DFT results

DFT (r2SCAN) predicts that a neutral P monovacancy (VP) in CuPt-ordered Ga2PAs (R3m, #160) (28 atoms per supercell, pure elements as reference) has a formation energy E_f of 4.05 eV. DFT (LDA) gives a neutral Al vacancy in TlAlF4 (I4/mcm) (24-atom cell, from the pure elements) (remark: doubtful: it includes the strain energy of another functional's geometry) a formation energy E_f of 13.46 eV. optB88-vdW gives neutral B at an interstitial site (B_i) in rhombohedral ZrNb3C4 (R-3m, #166) (32 atoms per supercell, pure elements as reference) (remark: doubtful: it includes the strain energy of another functional's geometry) a formation energy E_f of 3.42 eV. DFT-PBE gives neutral Li at an interstitial site (Li_i) in α-quartz silica (P3_121, #152) (supercell size: 27 atoms, chemical potential limit: O-rich) (remark: doubtful: it includes the strain energy of another functional's geometry) a formation energy E_f of 1.55 eV. DFT-PBEsol gives a neutral Si monovacancy (VSi) (next to 3 Si and 1 Sn) in rhombohedral SnSi3 (R3m, #160) (supercell size: 28 atoms, chemical potential limit: Sn-rich) a formation energy E_f of 1.72 eV. DFT-PBE gives a neutral In monovacancy (VIn) in rhombohedral InGaS3 (R3c, #161) (30 atoms per supercell, pure elements as reference) a formation energy E_f of 4.84 eV. SevenNet-0 (machine-learned potential) predicts that neutral copper on the boron site (next to 1 Cu, 4 Ir and 2 Pd) in CuPdIr2B2 (Cc) (24-atom host supercell, chemical potentials taken from the elemental phases) has a formation energy E_f of 2.26 eV. PET-OMat-S (machine-learned potential) gives neutral Cu at an interstitial site (Cu_i) in 2H-tungsten ditelluride (P6_3/mmc, #194) (supercell size: 24 atoms, chemical potential limit: Te-rich) (remark: doubtful: it includes the strain energy of another functional's geometry) a formation energy E_f of 1.74 eV. DFT-PBEsol predicts that a neutral Si monovacancy (v_Si) (site 6 of 7) in monoclinic VW4Ge3Si7 (Cm, #8) (30 atoms per supercell, pure elements as reference) has a formation energy E_f of 2.88 eV. optB88-vdW gives a neutral Si monovacancy (VSi) (site 6 of 7) in trigonal GeSi7C4 (P3m1, #156) (36 atoms per supercell, pure elements as reference) (remark: doubtful: it includes the strain energy of another functional's geometry) a formation energy E_f of -2.56 eV. MACE-MPA-0 (machine-learned potential) predicts that neutral antisite Te on the Se sublattice (TeSe) in a sheet of MoSeTe (36 atoms per supercell, pure elements as reference) has a formation energy E_f of 0.43 eV. DFT (LDA) gives a neutral O vacancy (next to 1 W) in WO3 (P4/nmm) (32-atom cell, O-rich) (remark: doubtful: it includes the strain energy of another functional's geometry) a formation energy E_f of 4.31 eV. DFT (r2SCAN) gives a neutral Zn vacancy in spinel ZnGa2O4 (Fd-3m) (28-atom cell, from the pure elements) a formation energy E_f of 6.94 eV. MACE-MPA-0 (machine-learned potential) predicts that a neutral In monovacancy (VIn) (site 2 of 2) in defect chalcopyrite zinc indium selenide (biaxially strained by -1% in the (001) plane, supercell of 35 atoms, pure-element chemical potentials) has a formation energy E_f of 2.75 eV. DFT (r2SCAN) predicts that a neutral Sb monovacancy (VSb) in orthorhombic InAlPSb (Pmm2, #25) (32 atoms per supercell, pure elements as reference) (remark: doubtful: it includes the strain energy of another functional's geometry) has a formation energy E_f of 2.60 eV. DFT (LDA) gives a neutral Ni monovacancy (VNi) in tetragonal CoNiSi4 (P4/mmm, #123) (24 atoms per supercell, pure elements as reference) (remark: doubtful: it includes the strain energy of another functional's geometry) a formation energy E_f of 2.77 eV. DFT-PBEsol predicts that a neutral W vacancy (next to 2 Ge and 8 Si) in W3Ge2Si4 (Fmm2) (27-atom cell, from the pure elements) (remark: doubtful: it includes the strain energy of another functional's geometry) has a formation energy E_f of 3.01 eV. DFT-PBEsol predicts that a neutral Mg-on-S antisite in MgSO4 (Cmcm) (36-atom cell, from the pure elements) (remark: doubtful: the run may have ended in a false, metastable or unconverged electronic or spin state) has a formation energy E_f of 8.28 eV. PBE+D3 predicts that a neutral As vacancy (site 4 of 4) in GaAl2BAs4 (Pm) (32-atom cell, from the pure elements) (remark: doubtful: it includes the strain energy of another functional's geometry) has a formation energy E_f of 3.26 eV. PET-OMat-S (machine-learned potential) gives a neutral native N interstitial (N_i) in WC-type niobium nitride (P-6m2, #187) (supercell size: 36 atoms, chemical potential limit: Nb-rich) a formation energy E_f of 6.52 eV. DFT (LDA) gives a neutral native Mo interstitial (Mo_i) in monoclinic W3MoS2Se6 (Cm, #8) (24 atoms per supercell, pure elements as reference) (remark: doubtful: it includes the strain energy of another functional's geometry) a formation energy E_f of 3.17 eV. DFT-PBE gives a neutral Nb monovacancy (VNb) in monoclinic NbAs2 (niobium diarsenide) (C2/m, #12) (supercell size: 36 atoms, chemical potential limit: Nb-rich) a formation energy E_f of 3.96 eV. SevenNet-0 (machine-learned potential) gives a neutral native C interstitial (C_i) in rocksalt tantalum carbide (Fm-3m, #225) (supercell size: 32 atoms, chemical potential limit: C-rich) a formation energy E_f of 3.94 eV. DFT-PBEsol gives a neutral O monovacancy (VO) (next to 3 Be and 1 Zn) in trigonal BeZnO2 (P3m1, #156) (36 atoms per supercell, pure elements as reference) (remark: doubtful: it includes the strain energy of another functional's geometry) a formation energy E_f of 5.58 eV. DFT-PBEsol gives a neutral Si monovacancy (VSi) (site 1 of 2) in tetragonal YSi2TaO8 (I-4m2, #119) (36 atoms per supercell, pure elements as reference) a formation energy E_f of 14.29 eV. PET-OMat-S (machine-learned potential) predicts that a neutral Si monovacancy (VSi) (site 7 of 7) in monoclinic Si7Ge (Cm, #8) (supercell size: 32 atoms, chemical potential limit: Ge-rich) (remark: doubtful: the cell, or its vacuum, may be too small for this result) has a formation energy E_f of 2.88 eV. DFT (r2SCAN) predicts that a neutral In monovacancy (VIn) in orthorhombic MgInAlO4 (Imma, #74) (28 atoms per supercell, pure elements as reference) has a formation energy E_f of 8.58 eV. AM05 gives a neutral native N interstitial (N_i) in rhombohedral Zr3CN (R3c, #161) (30 atoms per supercell, pure elements as reference) (remark: doubtful: it includes the strain energy of another functional's geometry) a formation energy E_f of -3.61 eV. r2SCAN+D3(BJ)+SOC gives a neutral Ga interstitial in Ga4Al2P5N (C2) (36-atom cell, from the pure elements) (remark: doubtful: it includes the strain energy of another functional's geometry) a formation energy E_f of 3.43 eV. PBE+D3(BJ) gives neutral antisite Pt on the Ti sublattice (PtTi) in trigonal HfTiPtSe6 (P3m1, #156) (36 atoms per supercell, pure elements as reference) a formation energy E_f of 2.67 eV. SevenNet-0 (machine-learned potential) gives a neutral N vacancy (site 2 of 4) in InGa3N4 (P3m1) (32-atom cell, from the pure elements) a formation energy E_f of 3.79 eV. DFT-PBEsol predicts that a neutral native Sc interstitial (Sc_i) in rhombohedral ScInO3 (R32, #155) (40 atoms per supercell, pure elements as reference) has a formation energy E_f of 1.15 eV.